DFT results

[r2SCAN] W3OsC2 in P-6m2: bulk modulus B = 380 GPa